1. Sr<sub>3</sub>Ag<sub>2</sub>Cu<sub>2</sub>P<sub>4</sub> (space group P-3m1, no. 164): DFT-r2SCAN K<sub>0</sub> 67 GPa
2. Ti2NbIr (space group Ama2): DFT-PBEsol K<sub>0</sub> 202 GPa
3. CaPdNiP<sub>2</sub> (space group I-4m2, no. 119): DFT-PBEsol K<sub>0</sub> 129 GPa
4. Ga<sub>2</sub>Al<sub>3</sub>As<sub>4</sub>Bi (space group R3m, no. 160): PET-OMat-S (machine-learned potential) K<sub>0</sub> 55 GPa
5. KNbSe<sub>3</sub> (space group R-3, no. 148): MACE-MPA-0 (machine-learned potential) (remark: doubtful) K<sub>0</sub> 20 GPa
6. Ca<sub>2</sub>La<sub>2</sub>AlGa<sub>3</sub>Si<sub>4</sub> (space group Cm, no. 8): PET-OMAD-S (machine-learned potential) K<sub>0</sub> 66 GPa
7. Sc<sub>2</sub>ZnO<sub>4</sub> (space group R3m, no. 160): rigid-ion Morse (force field) K<sub>0</sub> 167 GPa
8. RbIrTe<sub>2</sub> (space group P6<sub>3</sub>/mmc, no. 194): MACE-MPA-0+D3(BJ) (machine-learned potential) K<sub>0</sub> 51 GPa
9. Y<sub>2</sub>InAl (space group Amm2, no. 38): PET-OMAD-S (machine-learned potential) K<sub>0</sub> 57 GPa
10. Zr<sub>2</sub>S (space group P6<sub>3</sub>/mmc, no. 194): DFT-PBEsol K<sub>0</sub> 129 GPa
11. Ni<sub>2</sub>In (space group Fd-3m, no. 227): SevenNet-l3i5 (machine-learned potential) K<sub>0</sub> 141 GPa
12. Zr<sub>4</sub>CO (space group P2/m, no. 10): MACE-MPA-0 (machine-learned potential) K<sub>0</sub> 142 GPa
13. ScTiCu<sub>4</sub>GeAl (space group P4/mmm, no. 123): DFT-PBEsol K<sub>0</sub> 133 GPa
14. CaY2InC (space group P4/mmm): SevenNet-0 (machine-learned potential) K<sub>0</sub> 66 GPa
15. BaCa<sub>4</sub>Cd (space group P4/mmm, no. 123): DFT-PBEsol K<sub>0</sub> 19 GPa
16. Au3Sn (space group Pmmn): DFT-PBEsol K<sub>0</sub> 125 GPa
17. Mg<sub>2</sub>Bi<sub>2</sub>O<sub>7</sub> (space group C2/m, no. 12): DFT-PBEsol K<sub>0</sub> 81 GPa
18. Ba<sub>2</sub>ZrGeO<sub>6</sub> (space group Fm-3m, no. 225): PET-OMAD-S (machine-learned potential) K<sub>0</sub> 162 GPa
19. MgCoB (space group P4/nmm, no. 129): PET-OMat-S (machine-learned potential) K<sub>0</sub> 102 GPa
20. ZrIrCoAl (space group F-43m, no. 216): HSE12s K<sub>0</sub> 181 GPa
21. Cu<sub>2</sub>NiSiS<sub>3</sub>Te (space group Cm, no. 8): PET-OMat-S (machine-learned potential) K<sub>0</sub> 73 GPa
22. Al2Se5 (space group C2/m): HSE06+D3(BJ) K<sub>0</sub> 27 GPa
23. GaAlNP (space group P222<sub>1</sub>, no. 17): PET-OMAD-S (machine-learned potential) K<sub>0</sub> 117 GPa
24. Ca<sub>4</sub>PNBr<sub>2</sub> (space group P2/m, no. 10): PET-OMAD-S (machine-learned potential) K<sub>0</sub> 45 GPa
25. Ca<sub>2</sub>AuCu (space group Fm-3m, no. 225): SevenNet-l3i5 (machine-learned potential) K<sub>0</sub> 45 GPa
26. CsMgAuSe<sub>2</sub> (space group Cmme, no. 67): DFT-PBEsol K<sub>0</sub> 22 GPa
27. NbRu<sub>4</sub>Mo (space group P-6m2, no. 187): PET-OMat-S (machine-learned potential) K<sub>0</sub> 261 GPa
28. Ba<sub>2</sub>Cd<sub>2</sub>Au<sub>4</sub>ZnHg (space group C222, no. 21): DFT-PBEsol K<sub>0</sub> 63 GPa
29. Sr<sub>3</sub>MgAg<sub>2</sub> (space group P4/mmm, no. 123): DFT-PBEsol K<sub>0</sub> 27 GPa
30. ScAuPtZn (space group F-43m, no. 216): PET-OMat-S (machine-learned potential) K<sub>0</sub> 126 GPa
31. KNa<sub>2</sub>Au<sub>3</sub>C<sub>6</sub> (space group C2/m, no. 12): DFT-PBEsol K<sub>0</sub> 45 GPa
32. HfZrS<sub>3</sub>Se (space group Cm, no. 8): rVV10 K<sub>0</sub> 38 GPa